DFT results

Within hybrid DFT (HSE06), a Te atom occupying an O lattice site (TeO) in bixbyite diindium trioxide (charge +1, spin 1/2, about C1 symmetry, nucleus: In with 5 O at 2.08 to 2.28 Å and 1 Te at 3.06 Å, 3.06 Å from the atom with the most spin) (remark: this charge is never the stable one; the isotropic part lacks core polarization) is found to have a principal ¹¹⁵In hyperfine value (smallest in size) of 531 MHz, a principal ¹¹⁵In hyperfine value (middle in size) of 533 MHz and a principal ¹¹⁵In hyperfine value (largest in size) of 607 MHz.
A H interstitial paired with an O atom occupying a P lattice site (H_i–O_P) in indium monophosphide (charge +1, spin 1/2, about C3v symmetry, nucleus: In with 4 P at 2.55 to 2.56 Å, 6.19 Å from the atom with the most spin, mean of 3 alike) was studied in hybrid DFT (HSE06) (remark: this charge is never the stable one; the isotropic part lacks core polarization), where its principal ¹¹⁵In hyperfine value (smallest in size) equals 85.7 MHz, its principal ¹¹⁵In hyperfine value (middle in size) equals 87.4 MHz and its principal ¹¹⁵In hyperfine value (largest in size) equals 106 MHz.